Computed values

We ran PBEsol on NbCuAg (P63/mmc) and found that its lowest zone-centre optic mode frequency (negative when imaginary) is 86.48 cm-1.

We ran PBEsol on Pb2CuS3 (Immm) (remark: without LO-TO splitting) and found that its ω_max(Γ) is 322 cm-1.

We ran PBEsol on GaAl4As4Bi (I-4m2) (remark: without LO-TO splitting) and found that its ω_max(Γ) is 368 cm-1.

When CaAg4P2 (Cmmm) is calculated with PBEsol, the average DOS within approximately ±0.2 eV of the Fermi level is 0.246 states/eV per atom.